Simulation summary

We ran r²SCAN+rVV10 with HSE06 band edges on the tetragonal Ta2Si (101)/cubic Mg2Ge (111) contact (remark: this method failed a lab check: a barrier's change between two metals on one substrate) and found that its n-type Schottky barrier height is 0.127 eV and its p-type Schottky barrier height is 0.294 eV.
When Pnnm Zr2Se(100) on F-43m ZnS(110) is calculated with r²SCAN+rVV10 with HSE06 band edges (remark: this method failed a lab check: a barrier's change between two metals on one substrate), the n-type Schottky barrier height is 0.970 eV and the p-type Schottky barrier height is 2.43 eV.
When the tetragonal Zr2Si (101)/cubic NaF (100) contact, coincidence cell 2 is calculated with r²SCAN+rVV10 with HSE06 band edges (remark: this method failed a lab check: a barrier's change between two metals on one substrate), the n-type Schottky barrier height is 1.69 eV and the p-type Schottky barrier height is 7.15 eV.
We ran r²SCAN with HSE06 band edges on the Hf3Si2/ZnSe (110) interface (remark: this method failed a lab check: a barrier's change between two contacts on one III–V crystal; this method failed a lab check: a barrier's change between two nitrides or other such compounds on Si or Ge) and found that its n-type Schottky barrier height is 0.643 eV and its p-type Schottky barrier height is 1.65 eV.
When the 3C-Ag (111)/t-ZrO2 (100) contact, coincidence cell 4 is calculated with r²SCAN+rVV10 with HSE06 band edges (remark: this method failed a lab check: a barrier's change between two metals on one substrate), the n-type Schottky barrier height is 2.11 eV and the p-type Schottky barrier height is 3.58 eV.
We ran r²SCAN+rVV10 with HSE06 band edges on the hexagonal WC (10-10)/cubic GaSb (110) contact, coincidence cell 2 (remark: this method failed a lab check: a barrier's change between two metals on one substrate) and found that its n-type Schottky barrier height is 0.134 eV and its p-type Schottky barrier height is 0.480 eV.
We ran r²SCAN with HSE06 band edges on Re on BeTe(001) (remark: this method failed a lab check: a barrier's change between two contacts on one III–V crystal; this method failed a lab check: a barrier's change between two nitrides or other such compounds on Si or Ge) and found that its n-type Schottky barrier height is 2.28 eV and its p-type Schottky barrier height is 0.132 eV.
We ran r²SCAN+rVV10 with HSE06 band edges on the cubic ScSb (100)/hexagonal InGaO3 (11-20) contact (remark: this method failed a lab check: a barrier's change between two metals on one substrate) and found that its n-type Schottky barrier height is -0.202 eV and its p-type Schottky barrier height is 3.50 eV.
We ran r²SCAN with HSE06 band edges on the Al/SiGe (001) interface and found that its n-type Schottky barrier height is 0.726 eV and its p-type Schottky barrier height is 0.308 eV.
We ran r²SCAN+rVV10 with HSE06 band edges on Fm-3m Al(111) on Pmc21 AlGaN2(110) [wurtzite (10-10)], fit 2 (remark: this method failed a lab check: a barrier's change between two metals on one substrate) and found that its n-type Schottky barrier height is 1.63 eV and its p-type Schottky barrier height is 2.76 eV.
When the face-centered cubic Rh (100)/tetragonal InGaAs2 (001) [zincblende (100)] contact is calculated with r²SCAN+rVV10 with HSE06 band edges (remark: this method failed a lab check: a barrier's change between two metals on one substrate), the n-type Schottky barrier height is 0.213 eV and the p-type Schottky barrier height is 0.346 eV.
When the EuSi2/Si (110) interface is calculated with r²SCAN with HSE06 band edges, the n-type Schottky barrier height is 0.590 eV and the p-type Schottky barrier height is 0.529 eV.
We ran r²SCAN+rVV10 with HSE06 band edges on the tetragonal MoSi2 (101)/α-B6O (10-11) contact (remark: this method failed a lab check: a barrier's change between two metals on one substrate) and found that its n-type Schottky barrier height is 1.64 eV and its p-type Schottky barrier height is 1.16 eV.
When the rutile-type RuO2 (100)/monoclinic YTaO4 (001) contact, coincidence cell 2 is calculated with r²SCAN+rVV10 with HSE06 band edges (remark: this method failed a lab check: a barrier's change between two metals on one substrate), the n-type Schottky barrier height is 3.08 eV and the p-type Schottky barrier height is 2.56 eV.
When R32 Ni3Se2(01-12) on R-3m B6P(10-11) is calculated with r²SCAN+rVV10 with HSE06 band edges (remark: this method failed a lab check: a barrier's change between two metals on one substrate), the n-type Schottky barrier height is 1.55 eV and the p-type Schottky barrier height is 1.65 eV.
We ran r²SCAN+rVV10 with HSE06 band edges on monolayer antimonene on RuO2(110) (remark: the sheet didn't stay whole; this method failed a lab check: a barrier's change between two contacts, against spectra) and found that its n-type Schottky barrier height is 1.07 eV and its p-type Schottky barrier height is 0.404 eV.
When the hexagonal Co (10-10)/triclinic In4Sn3O12 (001) contact is calculated with r²SCAN+rVV10 with HSE06 band edges (remark: this method failed a lab check: a barrier's change between two metals on one substrate), the n-type Schottky barrier height is -0.187 eV and the p-type Schottky barrier height is 2.97 eV.
When the interface between Be2Y2O5 and GaN is calculated with r²SCAN with hybrid band edges (remark: a learned potential made the glass; this method failed a lab check: barrier for electrons), the conduction band offset of Be2Y2O5 with respect to GaN is 1.94 eV.
When Zr on CdSe(000-1) is calculated with r²SCAN with HSE06 band edges (remark: this method failed a lab check: a barrier's change between two contacts on one III–V crystal; this method failed a lab check: a barrier's change between two nitrides or other such compounds on Si or Ge), the n-type Schottky barrier height is -0.0985 eV and the p-type Schottky barrier height is 1.51 eV.
When Ni (001)/Nb2O5 (100) (B-type pentoxide structure) is calculated with r²SCAN+rVV10 with HSE06 band edges, the n-type Schottky barrier height is 0.446 eV.
When Ag on GaP is measured, the Schottky barrier for electrons is 1.2 eV (300 K). When Fm-3m Ag(111) on F-43m GaP(111)B is calculated with r²SCAN+rVV10 with HSE06 band edges (remark: this method failed a lab check: a barrier's change between two metals on one substrate), the n-type Schottky barrier height is 1.44 eV and the p-type Schottky barrier height is 0.768 eV.
We ran r²SCAN with HSE06 band edges on the Sn/AlGaAs2 (110) interface (remark: this method failed a lab check: a barrier's change between two contacts on one III–V crystal; this method failed a lab check: a barrier's change between two nitrides or other such compounds on Si or Ge) and found that its n-type Schottky barrier height is 0.956 eV and its p-type Schottky barrier height is 0.783 eV.
When the rutile-type RuO2 (100)/trigonal Tm2O2S (0001) contact is calculated with r²SCAN+rVV10 with HSE06 band edges (remark: this method failed a lab check: a barrier's change between two metals on one substrate; 4f levels left out), the n-type Schottky barrier height is 2.98 eV and the p-type Schottky barrier height is 1.15 eV.
When the 3C-Ag (111)/orthorhombic AlGaN2 (010) [wurtzite (10-10)] contact is calculated with r²SCAN+rVV10 with HSE06 band edges (remark: this method failed a lab check: a barrier's change between two metals on one substrate), the n-type Schottky barrier height is 2.18 eV and the p-type Schottky barrier height is 2.20 eV.
When a Ga (010) contact to monolayer ZrSe2 is calculated with r²SCAN+rVV10 with HSE06 band edges (remark: this method failed a lab check: a barrier's change between two contacts, against spectra), the n-type Schottky barrier height is 0.257 eV and the p-type Schottky barrier height is 0.785 eV.
When the PtSi/InP (001) interface is calculated with r²SCAN with HSE06 band edges (remark: this method failed a lab check: a barrier's change between two contacts on one III–V crystal; this method failed a lab check: a barrier's change between two nitrides or other such compounds on Si or Ge), the n-type Schottky barrier height is 0.441 eV and the p-type Schottky barrier height is 0.895 eV.
We ran r²SCAN+rVV10 with HSE06 band edges on the cubic YP (100)/cubic CdS (110) contact (remark: this method failed a lab check: a barrier's change between two metals on one substrate) and found that its n-type Schottky barrier height is 0.638 eV and its p-type Schottky barrier height is 1.47 eV.
When the cubic CoSi2 (111)/trigonal CaO2H2 (0001) contact is calculated with r²SCAN+rVV10 with HSE06 band edges (remark: this method failed a lab check: a barrier's change between two metals on one substrate), the n-type Schottky barrier height is 4.46 eV and the p-type Schottky barrier height is 1.68 eV.
We ran r²SCAN+rVV10 with HSE06 band edges on the cubic TiC (100)/cubic ZnS (110) contact (remark: this method failed a lab check: a barrier's change between two metals on one substrate) and found that its n-type Schottky barrier height is 1.92 eV and its p-type Schottky barrier height is 1.49 eV.
When the CaSi/ZnS (110) interface is calculated with r²SCAN with HSE06 band edges (remark: this method failed a lab check: a barrier's change between two contacts on one III–V crystal; this method failed a lab check: a barrier's change between two nitrides or other such compounds on Si or Ge), the n-type Schottky barrier height is 0.884 eV and the p-type Schottky barrier height is 2.47 eV.
We ran r²SCAN with HSE06 band edges on the Au/In2AsP (001) interface (remark: this method failed a lab check: a barrier's change between two contacts on one III–V crystal; this method failed a lab check: a barrier's change between two nitrides or other such compounds on Si or Ge) and found that its n-type Schottky barrier height is 0.0593 eV and its p-type Schottky barrier height is 0.691 eV.
We ran r²SCAN+rVV10 with HSE06 band edges on P63/mmc AuSn(0001) on I4/mcm KInTe2(100) (remark: this method failed a lab check: a barrier's change between two metals on one substrate) and found that its n-type Schottky barrier height is 0.337 eV and its p-type Schottky barrier height is 1.27 eV.